First-principles data

[G0W0@r²SCAN, with spin-orbit coupling where it matters, at 300 K] tetragonal ordered ZnSe0.2S0.8 (I-4m2): density-of-states mass of the electrons by G0W0 = 0.19 mₑ
[G0W0@r²SCAN, with spin-orbit coupling where it matters, at 300 K] trigonal ordered ZnTe0.2Se0.8 (P3m1), start: r²SCAN, carriers: electrons: density-of-states mass of the electrons by G0W0 = 0.14 mₑ
[G0W0@r²SCAN, with spin-orbit coupling where it matters, at 300 K] tetragonal BeZnSi2P4 (I-4): density-of-states mass of the electrons by G0W0 = 0.91 mₑ
[G0W0@r²SCAN, with spin-orbit coupling where it matters, at 300 K] RbAg2AsO4 (I-42m): density-of-states mass of the electrons by G0W0 = 0.29 mₑ